Crystal & Space group & Theory & Calculated energy gap [eV] \\
\hline
Ba4SeS5 & Cm, no. 8 & HSE06 & 2.7 \\
Ti2ZrN3 & P4/mmm, no. 123 & vdW-DF3-opt1 & 0.0 \\